Computed values

At the PBE level, Au2CuSn3 [C2/m, no. 12] shows a volume of 22 Å³ per atom.